| Compound | System | Method | Remark | Result |
|---|---|---|---|---|
| N-for-O substitution in amorphous In-Ga oxide with 1 In to every 2 Ga | at an O site originally bonded to Ga at 1.79 Å, Ga at 1.83 Å | HISS | a learned potential made the glass; not checked against measurements, and a related check on crystals missed; one site in one model | transition level below conduction band (+1/-1) 1.20 eV; transition level above valence band (+1/-1) 2.81 eV |
| O vacancy with two H inside, in amorphous InGaZnO (cation ratio In:Ga:Zn = 3:2:1) | mean across sites | DD-PBE0 | a learned potential made the glass; not checked against measurements | transition level below conduction band (+2/0) -0.38 eV; transition level below conduction band (+2/0, after any downhill hop at each charge) -0.32 eV |
| F on O's site in amorphous In-Ga oxide (In:Ga = 1:1) | at an O site originally bonded to Ga at 1.82 Å, Ga at 2.01 Å, In at 2.16 Å, In at 2.20 Å | DD-PBE0 | a learned potential made the glass; not checked against measurements; one site in one model | transition level below conduction band (+1/-1) -0.64 eV |
| N on O's site in amorphous InGaZnO4 of low density (5.24 g/cm³) | at an O site originally bonded to Ga at 1.86 Å, Ga at 1.90 Å, Zn at 2.03 Å, Zn at 2.27 Å | HSE06 | a learned potential made the glass; not checked against measurements, and a related check on crystals missed; the RPA puts such levels lower in energy; one site in one model; includes a lasting rearrangement of the glass | transition level below conduction band (+1/-1) 1.44 eV |
| N on O's site in amorphous Ga-Zn oxide (Ga:Zn = 1:5) | at an O site originally bonded to Ga at 1.80 Å, Ga at 1.82 Å, Zn at 1.96 Å | HSE06 | a learned potential made the glass; not checked against measurements, and a related check on crystals missed; a single hole may be bound too weakly; one site in one model | transition level below conduction band (0/-1) 0.68 eV; transition level above valence band (0/-1) 1.90 eV |
| N on O's site in amorphous In-Ga-Zn oxide (In:Ga:Zn = 1:1:2) | at an O site originally bonded to Zn at 1.97 Å, In at 2.12 Å, In at 2.17 Å, In at 2.30 Å | r2SCAN | a learned potential made the glass; not checked against measurements, and a related check on crystals missed; a single hole may be bound too weakly; one site in one model | transition level below conduction band (+1/0) 0.82 eV; transition level below conduction band (0/-1) 0.71 eV; transition level above valence band (+1/0) 0.53 eV; transition level above valence band (0/-1) 0.65 eV |
| interstitial O in non-crystalline In-Ga oxide of metal ratio In:Ga = 2:1 | where, in charge state 0, a peroxide bond joins an O lying 2.26 and 2.35 Å from two In atoms to an O lying 1.93 Å from Ga and 2.21 and 2.40 Å from two In atoms | r2SCAN | a learned potential made the glass; not checked against measurements, and a related check on crystals missed; the RPA puts such levels lower in energy; one site in one model; includes a lasting rearrangement of the glass | transition level below conduction band (0/-2) 1.01 eV |
| titanium on the boron site in freestanding monolayer h-BN | - | rev-vdW-DF2 | the electrons may not be bound; the conduction band edge is a weakly bound state; such values missed their lab check | transition level below conduction band (0/-1) 0.00 eV |
| interstitial O in amorphous In-Ga-Zn oxide (In:Ga:Zn = 2:1:1) | at a site where it rests at charge 0 as a peroxide ion, with O bonded to Ga at 2.09 Å, In at 2.29 Å, and O bonded to In at 2.18 Å, In at 2.19 Å | HISS | a learned potential made the glass; not checked against measurements, and a related check on crystals missed; one site in one model | transition level below conduction band (0/-2) 1.30 eV; transition level above valence band (0/-2) 1.95 eV |
| V_O containing one H in amorphous In_4Ga_1Zn_1O_x | mean across sites | HISS | a learned potential made the glass; not checked against measurements; leaves out sites that trap nothing, so probably too deep for the whole film; some of its traps are shallow in r2SCAN, and may ionise in a larger cell | transition level below conduction band (+1/-1) -0.67 eV; transition level below conduction band (+1/-1, after any downhill hop at each charge) -0.69 eV |
| fluorine incorporated in place of oxygen in an amorphous oxide of In, Ga and Zn in the atomic ratio 1:3:2 | O site, original bond lengths Ga–O 1.85 Å, In–O 2.06 and 2.12 Å, Zn–O 2.47 Å | HSE06 | a learned potential made the glass; not checked against measurements; one site in one model; the ion has left its site, so it's more like an interstitial near a neutral vacancy | transition level below conduction band (+1/-1) -0.41 eV |
| fluorine incorporated in place of oxygen in an amorphous oxide of In, Ga and Zn in the atomic ratio 10:1:1 | O site whose first coordination shell was In, Zn, In and In at 2.08, 2.09, 2.11 and 2.52 Å, respectively | HSE06 | a learned potential made the glass; not checked against measurements; one site in one model; may include the glass's own relaxation; the ion has left its site, so it's more like an interstitial near a neutral vacancy | transition level below conduction band (+1/-1) -1.03 eV |
| interstitial H in non-crystalline In-Zn oxide of metal ratio In:Zn = 1:3 | mean value over samples | r2SCAN | a learned potential made the glass; not checked against measurements; the RPA puts such levels lower in energy; some of its traps are shallow in r2SCAN, and may ionise in a larger cell | transition level below conduction band (+1/-1, between each charge's most stable site) -1.14 eV |
| interstitial H in non-crystalline Ga-Zn oxide of metal ratio Ga:Zn = 2:1 | mean value over samples | DD-PBE0 | a learned potential made the glass; not checked against measurements | transition level below conduction band (+1/-1, between each charge's most stable site, counting only the hydride at -1) 0.35 eV; transition level below conduction band (+1/-1, between each charge's most stable site) 0.44 eV |
| O at an interstitial site in amorphous In-Ga-Zn oxide (In:Ga:Zn = 1:3:6 at. ratio) | at a site where it rests at charge 0 as a peroxide ion, with O bonded to Ga at 1.92 Å, Zn at 2.02 Å, and O bonded to Zn at 2.05 Å, Zn at 2.06 Å, In at 2.65 Å | HSE06 | a learned potential made the glass; not checked against measurements, and a related check on crystals missed; a single hole may be bound too weakly; one site in one model | transition level below conduction band (0/-1) 0.72 eV; transition level below conduction band (-1/-2) 1.55 eV; transition level above valence band (0/-1) 1.81 eV; transition level above valence band (-1/-2) 0.98 eV |
| self-trapped holes (a peroxide at charge +2) in amorphous In-Zn oxide (In:Zn = 5:1) | on atoms within a few Å of an O site at the top of the valence band, originally bonded to Zn at 1.97 Å, Zn at 1.99 Å, In at 2.11 Å, In at 2.28 Å | r2SCAN | a learned potential made the glass; not checked against measurements, and a related check on crystals missed; one site in one model; the holes would rather be in the valence band | transition level below conduction band (+2/0) 0.88 eV; transition level above valence band (+2/0) -0.13 eV |
| O vacancy that has trapped two H in amorphous In–Zn oxide of composition In:Zn = 2:1 | mean across sites | HSE06 | a learned potential made the glass; not checked against measurements; the RPA puts such levels lower in energy | transition level below conduction band (+2/0) -1.04 eV; transition level below conduction band (+2/0, after any downhill hop at each charge) -0.99 eV |
| (O2)_i in a-InZnO (In:Zn = 1:1) | mean across sites adjacent to voids | HSE06 (relaxed in HSE06) | a learned potential made the glass; not checked against measurements, and a related check on crystals missed; the sites that gave a value needn't be typical | transition level below conduction band (0/-1) 0.53 eV |
| N on O's site in amorphous In-Ga-Zn oxide (In:Ga:Zn = 5:1:3) | mean over sites | HSE06 (relaxed in HSE06) | a learned potential made the glass; not checked against measurements, and a related check on crystals missed | transition level below conduction band (+1/0) 0.56 eV; transition level below conduction band (0/-1) 0.58 eV; transition level above valence band (+1/-1) 1.58 eV; transition level above valence band (+1/0) 1.60 eV; transition level above valence band (0/-1) 1.58 eV |
| peroxide defect (q = +2) formed by hole self-trapping in amorphous In-Ga oxide with In:Ga = 1:5 | on atoms within a few Å of an O site at the VBM, initially bonded to Ga (1.82 Å), Ga (2.07 Å) and In (2.08 Å) | HSE06 (relaxed in HSE06) | a learned potential made the glass; not checked against measurements, and a related check on crystals missed; one site in one model | transition level below conduction band (+2/0) 2.36 eV; transition level above valence band (+2/0) 0.87 eV |
| N on O's site in amorphous In-Ga-Zn oxide (In:Ga:Zn = 1:4:1) | mean over sites | HISS | a learned potential made the glass; not checked against measurements, and a related check on crystals missed; a single hole may be bound too weakly | transition level below conduction band (+1/0) 1.57 eV; transition level below conduction band (0/-1) 1.39 eV; transition level above valence band (+1/0) 2.35 eV; transition level above valence band (0/-1) 2.53 eV |
| fluorine incorporated in place of oxygen in an amorphous oxide of In, Ga and Zn in the atomic ratio 2:3:1 | site: O, original bonds: O–Ga 1.86 Å, O–Ga 1.87 Å, O–In 2.30 Å | HSE06 | a learned potential made the glass; not checked against measurements; one site in one model | transition level below conduction band (+1/-1) -0.58 eV |
| an interstitial O2 molecule in amorphous In-Ga-Zn oxide (In:Ga:Zn = 3:1:1) | at a site beside a void where it rests at charge 0 as a triplet O2 molecule, with O bonded to no metal, and O bonded to In at 2.61 Å | HISS | a learned potential made the glass; not checked against measurements, and a related check on crystals missed; one site in one model | transition level below conduction band (0/-2) 0.55 eV; transition level below conduction band (0/-1) 0.86 eV; transition level below conduction band (-1/-2) 0.24 eV |
| F on O's site in amorphous Ga-Zn oxide (Ga:Zn = 5:1) | at an O site originally bonded to Ga at 1.83 Å, Ga at 1.84 Å, Ga at 1.92 Å | HSE06 | a learned potential made the glass; not checked against measurements; one site in one model; the ion has left its site, so it's more like an interstitial near a neutral vacancy | transition level below conduction band (+1/-1) 0.22 eV |
| F on O's site in amorphous In-Ga-Zn oxide (In:Ga:Zn = 5:1:6) | at an O site originally bonded to Zn at 1.90 Å, Zn at 1.93 Å, In at 2.09 Å | DD-PBE0 | a learned potential made the glass; not checked against measurements; one site in one model; the ion has left its site, so it's more like an interstitial near a neutral vacancy; includes a lasting rearrangement of the glass | transition level below conduction band (+1/-1) -0.68 eV |
| nitrogen incorporated in place of oxygen in an amorphous oxide of In, Ga and Zn in the atomic ratio 1:2:1 | O site, originally CN = 3 with r(O–Ga) = 1.88, 1.93, 1.98 Å | HISS | a learned potential made the glass; not checked against measurements, and a related check on crystals missed; a single hole may be bound too weakly; one site in one model | transition level below conduction band (+1/0) 1.34 eV; transition level above valence band (+1/0) 2.25 eV |
| N on O's site in amorphous In-Zn oxide (In:Zn = 1:2) | at an O site originally bonded to Zn at 1.93 Å, Zn at 2.07 Å, Zn at 2.07 Å, Zn at 2.15 Å, Zn at 2.16 Å | r2SCAN | a learned potential made the glass; not checked against measurements, and a related check on crystals missed; the RPA puts such levels lower in energy; one site in one model | transition level below conduction band (+1/-1) 0.52 eV |
| N on O's site in amorphous In-Zn oxide (In:Zn = 1:5) | mean over 3 sites with 2 In + 2 Zn around the replaced O | HSE06 | a learned potential made the glass; not checked against measurements, and a related check on crystals missed; a single hole may be bound too weakly | transition level below conduction band (+1/0) 0.51 eV; transition level below conduction band (0/-1) 0.70 eV; transition level above valence band (+1/0) 1.58 eV; transition level above valence band (0/-1) 1.39 eV |